Computed values

Crystal & Space group & System & observed & Functional & Remark & Result \\
\hline
W2ZrS6 & P3m1 & -1.5% biaxial strain in the (0001) plane & - & PBE+D3(BJ) & - & lattice parameter along the a axis 3.221 Å; cell length c 18.02 Å; D$_{calc}$ 6.676 g/cc; ⟨d$_{NN}$⟩ 2.446 Å; shortest W nearest-neighbour distance 2.419 Å; distance from W to its farthest first-shell neighbor 2.421 Å \\
InGa3S4 & P3m1 & +3% uniaxial strain along [1-100] & - & PBE+D3(BJ) & - & average lateral strain -0.751 % \\
Co9 Nb1 Ta2 & P$\bar{3}$m1 & - & - & GGA-PBEsol & - & mean atomic volume 11.5 Å3/atom \\
Nb1 S8 Ta1 W2 & Pm & - & - & GGA-PBE & - & electronic density of states near the Fermi level (within about 0.4 eV) 0.529 states/eV per atom \\
B3 N2 Sb1 & P$\bar{6}$m2 & - & - & vdW-DF & doubtful & electronic density of states near the Fermi level (within about 0.4 eV) 0.153 states/eV per atom \\
La1 Rb1 S2 & R$\bar{3}$m & under biaxial strain of +1% in the (0001) plane & - & GGA-PBE & - & E(ε) − E(0) 1.501 meV/atom; avg. in-plane stress (+ = tension) 0.813 GPa \\
As2 Ge1 Zn1 & P$\bar{4}$m2 & - & As2 Ge1 Zn1 (I-42d): formation enthalpy = -73.2 kJ/mol & GGA-PBE & - & enthalpy of formation -0.14 eV atom⁻¹ \\
ordered TiS$_{0.5}$Se$_{1.5}$ & P3m1 & lattice fixed to that of Mo$_{2}$SSe$_{3}$ & - & rev-vdW-DF2 & - & theoretical E$_{gap}$ 0.00 eV \\
AuHO2 & - & sheet & - & LDA & doubtful & valence band maximum below the vacuum level 6.20 eV \\
dhcp Pd & P6$_{3}$/mmc & - & - & GGA-PBE & - & electronic density of states near the Fermi level (within about 0.2 eV) 2.302 states/eV per atom \\
O6 Si2 Sn1 & C2 & - & - & vdW-DF-cx & - & electron effective mass m* 0.66 m₀ \\
full-Heusler MnRh$_{2}$Ti & - & - & - & PET-OMat-S (machine-learned potential) & - & bulk modulus K 169 GPa \\
La1 Mn1 Mo1 O6 Tl1 & F$\bar{4}$3m & lattice fixed to that of TlMgLaMoO$_{6}$ & - & GGA-PBE & - & ⟨d$_{NN}$⟩ 2.140 Å; mean Mn-site bond distance (CN = 6) 2.051 Å \\
ordered Cd$_{0.5}$Zn$_{0.5}$O & P3m1 & under biaxial strain of +4.5% in the (0001) plane & - & GGA-PBE & - & wavenumber of the lowest-lying optical phonon at the Brillouin zone centre (negative if imaginary) 76.53 cm^-1 \\
Ag3 In1 & P$\bar{6}$m2 & - & - & GGA-PBEsol & - & D$_{calc}$ 10.03 g/cc; ⟨d$_{NN}$⟩ 2.868 Å; lattice parameter along the a axis 3.010 Å; cell length c 9.254 Å; closest interatomic contact involving silver 2.843 Å \\
MnNiAsBr & P3m1 & - & - & revPBE & - & electronic density of states near the Fermi level (within about 0.2 eV) 0.486 states/eV per atom; average electron speed at the Fermi level 2.782 10⁵ m/s; spin polarization P close to the Fermi level 60.74 %; largest atomic spin magnetic moment 3.359 μ_B \\